Relaxed structures from a DFT study of WOCl4 adsorbed on bare Rh(111)

They can include metastable forms and reference structures, such as a clean host or a free molecule. Learned potentials proposed many of the starting structures, and made any amorphous part.

A slab (Cl4ORh64W), relaxed in r2SCAN+rVV10 with the first 32 atoms held:
70
Lattice="10.7142 0 0 -5.3571 9.2788 0 0 0 27" pbc="T T F"
Rh 0 1.546 5
Rh 2.679 1.546 5
Rh 5.357 1.546 5
Rh 8.036 1.546 5
Rh -1.339 3.866 5
Rh 1.339 3.866 5
Rh 4.018 3.866 5
Rh 6.696 3.866 5
Rh -2.679 6.186 5
Rh 0 6.186 5
Rh 2.679 6.186 5
Rh 5.357 6.186 5
Rh -4.018 8.506 5
Rh -1.339 8.506 5
Rh 1.339 8.506 5
Rh 4.018 8.506 5
Rh 1.339 0.773 7.187
Rh 4.018 0.773 7.187
Rh 6.696 0.773 7.187
Rh 9.375 0.773 7.187
Rh 0 3.093 7.187
Rh 2.679 3.093 7.187
Rh 5.357 3.093 7.187
Rh 8.036 3.093 7.187
Rh -1.339 5.413 7.187
Rh 1.339 5.413 7.187
Rh 4.018 5.413 7.187
Rh 6.696 5.413 7.187
Rh -2.679 7.732 7.187
Rh 0 7.732 7.187
Rh 2.679 7.732 7.187
Rh 5.357 7.732 7.187
Rh 5.355 -0.001 9.326
Rh 1.331 2.327 9.327
Rh 4.014 2.32 9.326
Rh 6.699 2.329 9.334
Rh 9.375 2.312 9.316
Rh -2.674 4.643 9.323
Rh -0.003 4.649 9.342
Rh -4.011 6.961 9.348
Rh 1.328 6.963 9.343
Rh 4.009 6.966 9.33
Rh -2.678 9.276 9.329
Rh -0.005 0.024 9.362
Rh 8.027 0.03 9.369
Rh 2.659 4.637 9.356
Rh 5.372 4.633 9.356
Rh -1.334 6.942 9.377
Rh -1.341 3.869 11.446
Rh 0.015 1.536 11.532
Rh 2.706 1.528 11.474
Rh 5.328 1.534 11.475
Rh 8.019 1.554 11.55
Rh 1.393 3.849 11.528
Rh 4.013 3.877 11.479
Rh 6.628 3.869 11.525
Rh 2.684 6.197 11.481
Rh 5.318 6.208 11.477
Rh -4.035 8.516 11.482
Rh -1.349 8.53 11.481
Rh 1.328 8.505 11.477
Rh 4.006 8.513 11.489
Rh -2.755 6.237 11.552
Rh -0.002 6.19 11.692
Cl 0.622 2.765 13.559
Cl 7.617 2.94 13.613
W -1.366 4.862 13.683
O -2.675 6.002 13.664
Cl 0.419 6.354 14.038
Cl -1.205 4.209 15.9

A slab (Cl4ORh64W), relaxed in r2SCAN+rVV10 with the first 32 atoms held:
70
Lattice="10.7142 0 0 -5.3571 9.2788 0 0 0 27" pbc="T T F"
Rh 0 1.546 5
Rh 2.679 1.546 5
Rh 5.357 1.546 5
Rh 8.036 1.546 5
Rh -1.339 3.866 5
Rh 1.339 3.866 5
Rh 4.018 3.866 5
Rh 6.696 3.866 5
Rh -2.679 6.186 5
Rh 0 6.186 5
Rh 2.679 6.186 5
Rh 5.357 6.186 5
Rh -4.018 8.506 5
Rh -1.339 8.506 5
Rh 1.339 8.506 5
Rh 4.018 8.506 5
Rh 1.339 0.773 7.187
Rh 4.018 0.773 7.187
Rh 6.696 0.773 7.187
Rh 9.375 0.773 7.187
Rh 0 3.093 7.187
Rh 2.679 3.093 7.187
Rh 5.357 3.093 7.187
Rh 8.036 3.093 7.187
Rh -1.339 5.413 7.187
Rh 1.339 5.413 7.187
Rh 4.018 5.413 7.187
Rh 6.696 5.413 7.187
Rh -2.679 7.732 7.187
Rh 0 7.732 7.187
Rh 2.679 7.732 7.187
Rh 5.357 7.732 7.187
Rh -0.004 0.014 9.349
Rh -1.343 2.328 9.328
Rh 1.331 2.325 9.324
Rh 4.013 2.317 9.326
Rh 6.694 2.322 9.326
Rh -0.009 4.647 9.335
Rh 5.359 4.643 9.323
Rh -4.007 6.955 9.346
Rh 1.325 6.962 9.332
Rh 4.012 6.956 9.329
Rh -2.676 9.275 9.337
Rh 2.659 9.272 9.349
Rh -2.66 4.641 9.372
Rh 2.652 4.639 9.361
Rh -1.355 6.956 9.369
Rh -0.004 9.266 9.368
Rh -0.01 1.503 11.505
Rh 8 1.545 11.474
Rh 2.689 1.569 11.472
Rh 5.351 1.59 11.479
Rh -1.369 3.856 11.52
Rh 1.37 3.881 11.53
Rh 4.02 3.875 11.48
Rh 6.669 3.865 11.477
Rh 0.027 6.175 11.549
Rh 2.687 6.175 11.486
Rh 5.341 6.189 11.475
Rh -4.055 8.52 11.472
Rh 4.025 8.501 11.472
Rh -1.383 8.596 11.539
Rh 1.364 8.514 11.557
Rh -2.705 6.192 11.658
Cl -0.004 3.001 13.351
O -1.525 8.546 13.642
W -0.878 6.916 13.662
Cl 1.347 8.046 13.874
Cl -2.973 5.851 14.001
Cl -0.134 5.791 15.522

A slab (Cl4ORh64W), relaxed in r2SCAN+rVV10 with the first 32 atoms held:
70
Lattice="10.7142 0 0 -5.3571 9.2788 0 0 0 27" pbc="T T F"
Rh 0 1.546 5
Rh 2.679 1.546 5
Rh 5.357 1.546 5
Rh 8.036 1.546 5
Rh -1.339 3.866 5
Rh 1.339 3.866 5
Rh 4.018 3.866 5
Rh 6.696 3.866 5
Rh -2.679 6.186 5
Rh 0 6.186 5
Rh 2.679 6.186 5
Rh 5.357 6.186 5
Rh -4.018 8.506 5
Rh -1.339 8.506 5
Rh 1.339 8.506 5
Rh 4.018 8.506 5
Rh 1.339 0.773 7.187
Rh 4.018 0.773 7.187
Rh 6.696 0.773 7.187
Rh 9.375 0.773 7.187
Rh 0 3.093 7.187
Rh 2.679 3.093 7.187
Rh 5.357 3.093 7.187
Rh 8.036 3.093 7.187
Rh -1.339 5.413 7.187
Rh 1.339 5.413 7.187
Rh 4.018 5.413 7.187
Rh 6.696 5.413 7.187
Rh -2.679 7.732 7.187
Rh 0 7.732 7.187
Rh 2.679 7.732 7.187
Rh 5.357 7.732 7.187
Rh 2.679 0 9.326
Rh 1.336 2.328 9.325
Rh 4.01 2.322 9.329
Rh 6.694 2.318 9.318
Rh 9.371 2.319 9.325
Rh 0 4.65 9.346
Rh 2.655 4.638 9.349
Rh 5.35 4.649 9.323
Rh 4.006 6.963 9.326
Rh 6.692 6.96 9.33
Rh 2.678 9.274 9.34
Rh 0.011 0.001 9.376
Rh -2.664 4.651 9.377
Rh -1.325 6.959 9.353
Rh 1.337 6.981 9.374
Rh -0.014 9.266 9.361
Rh -0.009 1.514 11.511
Rh 2.702 1.573 11.475
Rh 5.342 1.582 11.472
Rh 8.006 1.568 11.469
Rh -1.39 3.871 11.52
Rh 1.369 3.859 11.51
Rh 4.029 3.871 11.487
Rh 6.672 3.871 11.48
Rh -2.704 6.157 11.518
Rh -0.038 6.175 11.549
Rh 5.331 6.17 11.49
Rh -4.059 8.524 11.517
Rh -1.339 8.541 11.508
Rh 4.03 8.508 11.484
Rh 2.728 6.153 11.597
Rh 1.346 8.579 11.64
Cl -0.048 3.025 13.35
Cl -2.719 7.748 13.357
W 1.763 6.915 13.575
O 0.239 6.086 13.728
Cl 1.443 9.195 14.054
Cl 3.223 6.448 15.244

A slab (Cl4ORh64W), relaxed in rev-vdW-DF2 with the first 32 atoms held:
70
Lattice="10.7806 0 0 -5.3903 9.3363 0 0 0 27.1674" pbc="T T F"
Rh 0 1.556 5.031
Rh 2.696 1.556 5.031
Rh 5.39 1.556 5.031
Rh 8.086 1.556 5.031
Rh -1.347 3.89 5.031
Rh 1.347 3.89 5.031
Rh 4.043 3.89 5.031
Rh 6.737 3.89 5.031
Rh -2.696 6.224 5.031
Rh 0 6.224 5.031
Rh 2.696 6.224 5.031
Rh 5.39 6.224 5.031
Rh -4.043 8.559 5.031
Rh -1.347 8.559 5.031
Rh 1.347 8.559 5.031
Rh 4.043 8.559 5.031
Rh 1.347 0.778 7.232
Rh 4.043 0.778 7.232
Rh 6.737 0.778 7.232
Rh 9.433 0.778 7.232
Rh 0 3.112 7.232
Rh 2.696 3.112 7.232
Rh 5.39 3.112 7.232
Rh 8.086 3.112 7.232
Rh -1.347 5.447 7.232
Rh 1.347 5.447 7.232
Rh 4.043 5.447 7.232
Rh 6.738 5.447 7.232
Rh -2.696 7.78 7.232
Rh 0 7.78 7.232
Rh 2.696 7.78 7.232
Rh 5.39 7.78 7.232
Rh -0.005 0.023 9.42
Rh 5.387 0 9.387
Rh 8.076 0.029 9.426
Rh 1.339 2.342 9.389
Rh 4.037 2.336 9.385
Rh 6.739 2.344 9.396
Rh 9.432 2.326 9.376
Rh -2.693 4.673 9.385
Rh -0.002 4.679 9.402
Rh 2.675 4.666 9.414
Rh 5.403 4.663 9.414
Rh -4.037 7.004 9.408
Rh -1.343 6.987 9.438
Rh 1.336 7.006 9.403
Rh 4.033 7.01 9.39
Rh -2.697 9.334 9.389
Rh 2.721 1.539 11.544
Rh 5.361 1.545 11.546
Rh -1.351 3.895 11.511
Rh 5.35 6.247 11.549
Rh 1.336 8.56 11.548
Rh 0.012 1.547 11.601
Rh 8.068 1.563 11.617
Rh 1.399 3.876 11.597
Rh 4.037 3.9 11.551
Rh 6.672 3.894 11.595
Rh 2.701 6.236 11.552
Rh -2.771 6.276 11.624
Rh -4.06 8.57 11.555
Rh -1.357 8.585 11.553
Rh 4.03 8.565 11.561
Rh -0.005 6.229 11.76
Cl 0.607 2.795 13.635
Cl 7.654 2.98 13.696
W -1.38 4.894 13.768
O -2.693 6.051 13.752
Cl 0.417 6.382 14.124
Cl -1.217 4.223 15.988

A slab (Cl4ORh64W), relaxed in vdW-DF2 with the first 32 atoms held:
70
Lattice="11.1738 0 0 -5.5869 9.6768 0 0 0 28.1583" pbc="T T F"
Rh 0 1.612 5.215
Rh 2.794 1.612 5.215
Rh 5.587 1.612 5.215
Rh 8.381 1.612 5.215
Rh -1.396 4.032 5.215
Rh 1.396 4.032 5.215
Rh 4.19 4.032 5.215
Rh 6.983 4.032 5.215
Rh -2.794 6.451 5.215
Rh 0 6.451 5.215
Rh 2.794 6.451 5.215
Rh 5.587 6.451 5.215
Rh -4.19 8.871 5.215
Rh -1.396 8.871 5.215
Rh 1.396 8.871 5.215
Rh 4.19 8.871 5.215
Rh 1.396 0.806 7.495
Rh 4.19 0.806 7.495
Rh 6.983 0.806 7.495
Rh 9.777 0.806 7.495
Rh 0 3.226 7.495
Rh 2.794 3.226 7.495
Rh 5.587 3.226 7.495
Rh 8.381 3.226 7.495
Rh -1.396 5.645 7.495
Rh 1.396 5.645 7.495
Rh 4.19 5.645 7.495
Rh 6.983 5.645 7.495
Rh -2.794 8.064 7.495
Rh 0 8.064 7.495
Rh 2.794 8.064 7.495
Rh 5.587 8.064 7.495
Rh -0.001 0.009 9.728
Rh 2.789 -0.001 9.726
Rh 8.377 0.011 9.72
Rh 1.387 2.425 9.728
Rh 6.987 2.433 9.733
Rh -0.017 4.835 9.743
Rh 2.784 4.837 9.724
Rh 1.377 7.246 9.742
Rh 4.189 7.259 9.717
Rh -0.006 9.676 9.719
Rh -1.379 2.424 9.765
Rh 4.168 2.409 9.758
Rh 5.609 4.832 9.75
Rh 8.377 4.84 9.766
Rh -1.394 7.24 9.773
Rh -4.176 7.273 9.779
Rh -0.051 1.629 12.019
Rh 2.838 1.642 12.011
Rh 5.582 1.595 11.957
Rh 8.372 1.593 11.962
Rh 1.413 4.047 11.962
Rh 4.175 4.045 11.963
Rh -2.851 6.535 12.035
Rh 2.812 6.46 11.957
Rh 5.538 6.467 11.965
Rh -4.221 8.855 11.999
Rh -1.359 8.894 11.962
Rh 1.403 8.886 11.962
Rh 4.144 8.863 11.96
Rh 6.921 4.012 12.071
Rh 0.038 6.481 12.056
Rh -1.373 3.997 12.171
Cl 1.389 0.818 13.952
O -2.776 6.377 14.205
W -1.912 4.815 14.361
Cl 7.132 3.618 14.598
Cl 0.226 6.079 14.561
Cl -1.121 3.545 16.169

A slab (Cl4ORh64W), relaxed in rev-vdW-DF2 with the first 32 atoms held:
70
Lattice="10.7806 0 0 -5.3903 9.3363 0 0 0 27.1674" pbc="T T F"
Rh 0 1.556 5.031
Rh 2.696 1.556 5.031
Rh 5.39 1.556 5.031
Rh 8.086 1.556 5.031
Rh -1.347 3.89 5.031
Rh 1.347 3.89 5.031
Rh 4.043 3.89 5.031
Rh 6.737 3.89 5.031
Rh -2.696 6.224 5.031
Rh 0 6.224 5.031
Rh 2.696 6.224 5.031
Rh 5.39 6.224 5.031
Rh -4.043 8.559 5.031
Rh -1.347 8.559 5.031
Rh 1.347 8.559 5.031
Rh 4.043 8.559 5.031
Rh 1.347 0.778 7.232
Rh 4.043 0.778 7.232
Rh 6.737 0.778 7.232
Rh 9.433 0.778 7.232
Rh 0 3.112 7.232
Rh 2.696 3.112 7.232
Rh 5.39 3.112 7.232
Rh 8.086 3.112 7.232
Rh -1.347 5.447 7.232
Rh 1.347 5.447 7.232
Rh 4.043 5.447 7.232
Rh 6.738 5.447 7.232
Rh -2.696 7.78 7.232
Rh 0 7.78 7.232
Rh 2.696 7.78 7.232
Rh 5.39 7.78 7.232
Rh 0.01 0.002 9.433
Rh 2.694 0.001 9.389
Rh 1.343 2.343 9.387
Rh 4.034 2.338 9.388
Rh 6.734 2.334 9.378
Rh 9.429 2.335 9.386
Rh -2.683 4.679 9.434
Rh -0.001 4.679 9.407
Rh 2.671 4.667 9.407
Rh 5.383 4.677 9.383
Rh -1.335 7.003 9.414
Rh 1.344 7.023 9.433
Rh 4.031 7.007 9.386
Rh 6.733 7.004 9.392
Rh -0.014 9.325 9.419
Rh 2.693 9.332 9.401
Rh 2.718 1.582 11.546
Rh 5.377 1.591 11.542
Rh 8.055 1.577 11.54
Rh -0.01 1.523 11.582
Rh -1.4 3.894 11.589
Rh 1.379 3.884 11.581
Rh 4.053 3.895 11.558
Rh 6.712 3.894 11.551
Rh -2.722 6.194 11.588
Rh -0.036 6.216 11.621
Rh 5.363 6.208 11.561
Rh -4.085 8.577 11.588
Rh -1.346 8.595 11.58
Rh 4.051 8.559 11.556
Rh 2.744 6.192 11.663
Rh 1.353 8.631 11.704
Cl -0.046 3.049 13.423
Cl -2.734 7.793 13.43
W 1.769 6.961 13.663
O 0.238 6.12 13.82
Cl 1.458 9.243 14.151
Cl 3.246 6.481 15.325

A slab (Cl4ORh64W), relaxed in vdW-DF2 with the first 32 atoms held:
70
Lattice="11.1738 0 0 -5.5869 9.6768 0 0 0 28.1583" pbc="T T F"
Rh 0 1.612 5.215
Rh 2.794 1.612 5.215
Rh 5.587 1.612 5.215
Rh 8.381 1.612 5.215
Rh -1.396 4.032 5.215
Rh 1.396 4.032 5.215
Rh 4.19 4.032 5.215
Rh 6.983 4.032 5.215
Rh -2.794 6.451 5.215
Rh 0 6.451 5.215
Rh 2.794 6.451 5.215
Rh 5.587 6.451 5.215
Rh -4.19 8.871 5.215
Rh -1.396 8.871 5.215
Rh 1.396 8.871 5.215
Rh 4.19 8.871 5.215
Rh 1.396 0.806 7.495
Rh 4.19 0.806 7.495
Rh 6.983 0.806 7.495
Rh 9.777 0.806 7.495
Rh 0 3.226 7.495
Rh 2.794 3.226 7.495
Rh 5.587 3.226 7.495
Rh 8.381 3.226 7.495
Rh -1.396 5.645 7.495
Rh 1.396 5.645 7.495
Rh 4.19 5.645 7.495
Rh 6.983 5.645 7.495
Rh -2.794 8.064 7.495
Rh 0 8.064 7.495
Rh 2.794 8.064 7.495
Rh 5.587 8.064 7.495
Rh 2.793 0 9.731
Rh 1.395 2.428 9.727
Rh 4.182 2.423 9.731
Rh 6.982 2.415 9.717
Rh 9.776 2.419 9.728
Rh 5.579 4.847 9.722
Rh 4.182 7.262 9.72
Rh 6.98 7.26 9.732
Rh 2.797 9.671 9.722
Rh 0.018 0.007 9.792
Rh -0.001 4.85 9.752
Rh 2.768 4.837 9.755
Rh -2.774 4.85 9.79
Rh -1.387 7.256 9.752
Rh 1.395 7.269 9.758
Rh -0.023 9.661 9.752
Rh -0.009 1.571 12.012
Rh 2.83 1.644 11.963
Rh 5.598 1.617 11.971
Rh 8.332 1.606 11.966
Rh -1.466 4.032 12.018
Rh 1.442 4.037 11.996
Rh 4.194 4.048 11.982
Rh 6.95 4.022 11.969
Rh -2.828 6.407 12.012
Rh -0.04 6.445 12.035
Rh 5.549 6.43 11.976
Rh -4.244 8.892 12.018
Rh -1.37 8.916 12
Rh 4.19 8.875 11.974
Rh 2.833 6.447 12.127
Rh 1.415 8.918 12.078
Cl -0.057 3.171 13.944
Cl -2.852 8.084 13.946
W 1.853 7.349 14.197
O 0.298 6.513 14.309
Cl 1.764 9.46 15.245
Cl 3.433 6.452 15.655
